DFT results

r²SCAN shifted to the HSE06 gap gives NaSrVS$_{4}$ (space group P2$_{1}$/m) a calculated onset above band gap of 0.38 eV, an onset of direct absorption at 10 per μm of 2.61 eV, a direct absorption at 589 nm of 0.00 per μm and an efficiency of an ideal solar cell 0.5 μm thick by direct absorption of 10.9 %. r²SCAN+U shifted to the HSE06 gap predicts that UAm$_{3}$O$_{7}$ (space group Cmcm) has a calculated onset above band gap of 0.10 eV, an onset of direct absorption at 10 per μm of 2.54 eV, a direct absorption at 589 nm of 0.00 per μm and an efficiency of an ideal solar cell 0.5 μm thick by direct absorption of 16.4 %. r²SCAN shifted to the HSE06 gap gives MnScInS$_{3}$ (space group Cmcm) a calculated onset above band gap of 0.59 eV, an onset of direct absorption at 10 per μm of 2.62 eV, a direct absorption at 589 nm of 0.076 per μm and an efficiency of an ideal solar cell 0.5 μm thick by direct absorption of 12.7 %. r²SCAN+rVV10 shifted to the HSE06 gap predicts that tellurium (space group R$\bar{3}$) has a calculated onset above band gap of 0.14 eV, an onset of direct absorption at 10 per μm of 1.15 eV, a direct absorption at 589 nm of 99 per μm and an efficiency of an ideal solar cell 0.5 μm thick by direct absorption of 25.9 %. r²SCAN+rVV10 shifted to the HSE06 gap predicts that Cs2K2HgBi2 (space group R-3m) has a calculated onset above band gap of 0.61 eV, an onset of direct absorption at 10 per μm of 2.01 eV, a direct absorption at 589 nm of 14 per μm and an efficiency of an ideal solar cell 0.5 μm thick by direct absorption of 18.2 %. r²SCAN+rVV10 shifted to the HSE06 gap gives defect chalcopyrite HgAl$_{2}$Te$_{4}$ a calculated onset above band gap of 0.06 eV, an onset of direct absorption at 10 per μm of 2.66 eV, a direct absorption at 589 nm of 1.6 per μm and an efficiency of an ideal solar cell 0.5 μm thick by direct absorption of 21.2 %. r²SCAN shifted to the HSE06 gap gives Ba$_{2}$CuIrO$_{6}$ (space group I4/m) a calculated onset above band gap of 0.16 eV, an onset of direct absorption at 10 per μm of 2.10 eV, a direct absorption at 589 nm of 11 per μm and an efficiency of an ideal solar cell 0.5 μm thick by direct absorption of 22.1 %. r²SCAN+rVV10 shifted to the HSE06 gap predicts that Cs$_{2}$SnIBrCl$_{2}$ (space group I4mm) has a calculated onset above band gap of 0.00 eV, an onset of direct absorption at 10 per μm of 3.09 eV, a direct absorption at 589 nm of 5.6 per μm and an efficiency of an ideal solar cell 0.5 μm thick by direct absorption of 22.1 %. r²SCAN+rVV10 shifted to the HSE06 gap predicts that NaTl2GaBr4 (space group P2/m) has a calculated onset above band gap of 0.18 eV, an onset of direct absorption at 10 per μm of 3.44 eV, a direct absorption at 589 nm of 0.00 per μm and an efficiency of an ideal solar cell 0.5 μm thick by direct absorption of 13.6 %. r²SCAN+U shifted to the HSE06 gap gives CsRb$_{2}$CrO$_{4}$ (space group I$\bar{4}$2m) a calculated onset above band gap of 0.25 eV, an onset of direct absorption at 10 per μm of 4.92 eV, a direct absorption at 589 nm of 0.00 per μm and an efficiency of an ideal solar cell 0.5 μm thick by direct absorption of 2.6 %. r²SCAN+rVV10 shifted to the HSE06 gap predicts that BaCeCu$_{2}$Cl$_{8}$ (space group P$\bar{3}$) has a calculated onset above band gap of 0.10 eV, an onset of direct absorption at 10 per μm of 1.68 eV, a direct absorption at 589 nm of 42 per μm and an efficiency of an ideal solar cell 0.5 μm thick by direct absorption of 24.5 %. r²SCAN shifted to the HSE06 gap predicts that Pr2RhNpO8 (space group P-1) (remark: 4f levels left out) has a calculated onset above band gap of 0.05 eV, an onset of direct absorption at 10 per μm of 3.01 eV, a direct absorption at 589 nm of 1.6 per μm and an efficiency of an ideal solar cell 0.5 μm thick by direct absorption of 23.1 %. r²SCAN+U+rVV10 shifted to the HSE06 gap gives Mg$_{3}$CrBr$_{8}$ (space group C2/m) a calculated onset above band gap of 0.05 eV, an onset of direct absorption at 10 per μm of 6.01 eV, a direct absorption at 589 nm of 0.00 per μm and an efficiency of an ideal solar cell 0.5 μm thick by direct absorption of 3.9 %. r²SCAN shifted to the HSE06 gap predicts that SnNb$_{3}$(PO$_{4}$)$_{6}$ (space group R3) has a calculated onset above band gap of 0.01 eV, an onset of direct absorption at 10 per μm of 1.07 eV, a direct absorption at 589 nm of 0.00 per μm and an efficiency of an ideal solar cell 0.5 μm thick by direct absorption of 17.9 %. r²SCAN shifted to the HSE06 gap predicts that ErCuW2O8 (space group P-1) (remark: 4f levels left out) has a calculated onset above band gap of 0.20 eV, an onset of direct absorption at 10 per μm of 3.03 eV, a direct absorption at 589 nm of 0.00 per μm and an efficiency of an ideal solar cell 0.5 μm thick by direct absorption of 10.1 %. r²SCAN+rVV10 shifted to the HSE06 gap gives Ba$_{2}$InSe$_{4}$ (space group P$\bar{1}$) a calculated onset above band gap of 0.34 eV, an onset of direct absorption at 10 per μm of 3.41 eV, a direct absorption at 589 nm of 0.91 per μm and an efficiency of an ideal solar cell 0.5 μm thick by direct absorption of 15.1 %. r²SCAN+rVV10 shifted to the HSE06 gap gives Cu$_{2}$FeInTe$_{4}$ (space group I$\bar{4}$) a calculated onset above band gap of 0.27 eV, an onset of direct absorption at 10 per μm of 1.16 eV, a direct absorption at 589 nm of 57 per μm and an efficiency of an ideal solar cell 0.5 μm thick by direct absorption of 16.4 %. r²SCAN+rVV10 shifted to the HSE06 gap predicts that ULa₆S₁₂ (space group R3̄, no. 148) has a calculated onset above band gap of 0.36 eV, an onset of direct absorption at 10 per μm of 2.86 eV, a direct absorption at 589 nm of 0.40 per μm and an efficiency of an ideal solar cell 0.5 μm thick by direct absorption of 13.4 %. r²SCAN shifted to the HSE06 gap gives ScP$_{5}$ (space group P2$_{1}$/m) a calculated onset above band gap of 0.49 eV, an onset of direct absorption at 10 per μm of 2.01 eV, a direct absorption at 589 nm of 12 per μm and an efficiency of an ideal solar cell 0.5 μm thick by direct absorption of 15.9 %. r²SCAN shifted to the HSE06 gap gives PbY$_{2}$O$_{5}$ (space group Pbam) a calculated onset above band gap of 0.23 eV, an onset of direct absorption at 10 per μm of 4.03 eV, a direct absorption at 589 nm of 0.00 per μm and an efficiency of an ideal solar cell 0.5 μm thick by direct absorption of 8.2 %. r²SCAN+rVV10 shifted to the HSE06 gap gives BiSbTe$_{3}$ (space group P2$_{1}$/m) a calculated onset above band gap of 0.24 eV, an onset of direct absorption at 10 per μm of 1.22 eV, a direct absorption at 589 nm of 59 per μm and an efficiency of an ideal solar cell 0.5 μm thick by direct absorption of 22.6 %. r²SCAN shifted to the HSE06 gap predicts that Ba$_{2}$Ag(PO$_{4}$)$_{2}$ (space group C2/m) has a calculated onset above band gap of 0.08 eV, an onset of direct absorption at 10 per μm of 2.29 eV, a direct absorption at 589 nm of 0.00 per μm and an efficiency of an ideal solar cell 0.5 μm thick by direct absorption of 8.6 %. r²SCAN+rVV10 shifted to the HSE06 gap predicts that Na$_{3}$Sr$_{3}$SbAs$_{2}$ (space group P$\bar{6}$2m) has a calculated onset above band gap of 0.38 eV, an onset of direct absorption at 10 per μm of 2.45 eV, a direct absorption at 589 nm of 3.8 per μm and an efficiency of an ideal solar cell 0.5 μm thick by direct absorption of 23.3 %. r²SCAN shifted to the HSE06 gap predicts that CuMnGaSe$_{3}$ (space group Cm) has a calculated onset above band gap of 0.12 eV, an onset of direct absorption at 10 per μm of 2.43 eV, a direct absorption at 589 nm of 5.6 per μm and an efficiency of an ideal solar cell 0.5 μm thick by direct absorption of 28.0 %. r²SCAN shifted to the HSE06 gap gives Sr$_{2}$ZnInO$_{5}$ (space group Cmc2$_{1}$) a calculated onset above band gap of 0.01 eV, an onset of direct absorption at 10 per μm of 1.91 eV, a direct absorption at 589 nm of 14 per μm and an efficiency of an ideal solar cell 0.5 μm thick by direct absorption of 28.6 %. r²SCAN+rVV10 shifted to the HSE06 gap predicts that HfGeS$_{4}$ (space group Cmc2$_{1}$) has a calculated onset above band gap of 0.41 eV, an onset of direct absorption at 10 per μm of 3.19 eV, a direct absorption at 589 nm of 2.0 per μm and an efficiency of an ideal solar cell 0.5 μm thick by direct absorption of 19.1 %. r²SCAN shifted to the HSE06 gap predicts that LiCaGdS$_{3}$ (space group C2/m) has a calculated onset above band gap of 0.49 eV, an onset of direct absorption at 10 per μm of 3.57 eV, a direct absorption at 589 nm of 0.00 per μm and an efficiency of an ideal solar cell 0.5 μm thick by direct absorption of 5.0 %. r²SCAN+U shifted to the HSE06 gap predicts that MnCr$_{2}$VO$_{6}$ (space group P1) has a calculated onset above band gap of 0.20 eV, an onset of direct absorption at 10 per μm of 2.07 eV, a direct absorption at 589 nm of 11 per μm and an efficiency of an ideal solar cell 0.5 μm thick by direct absorption of 21.0 %. r²SCAN shifted to the HSE06 gap predicts that Cd$_{3}$GeO$_{5}$ (space group P4/nmm) has a calculated onset above band gap of 0.76 eV, an onset of direct absorption at 10 per μm of 3.34 eV, a direct absorption at 589 nm of 0.034 per μm and an efficiency of an ideal solar cell 0.5 μm thick by direct absorption of 7.2 %. r²SCAN+rVV10 shifted to the HSE06 gap predicts that Cs$_{2}$Se$_{4}$S (space group P$\bar{1}$) has a calculated onset above band gap of 0.09 eV, an onset of direct absorption at 10 per μm of 2.17 eV, a direct absorption at 589 nm of 5.7 per μm and an efficiency of an ideal solar cell 0.5 μm thick by direct absorption of 28.1 %. r²SCAN+rVV10 shifted to the HSE06 gap predicts that K$_{2}$PaS$_{3}$ (space group C2/m) has a calculated onset above band gap of 0.02 eV, an onset of direct absorption at 10 per μm of 4.86 eV, a direct absorption at 589 nm of 0.00 per μm and an efficiency of an ideal solar cell 0.5 μm thick by direct absorption of 10.3 %. r²SCAN shifted to the HSE06 gap predicts that La$_{2}$AlCrS$_{6}$ (space group P2$_{1}$/c) has a calculated onset above band gap of 0.29 eV, an onset of direct absorption at 10 per μm of 2.58 eV, a direct absorption at 589 nm of 1.9 per μm and an efficiency of an ideal solar cell 0.5 μm thick by direct absorption of 18.8 %.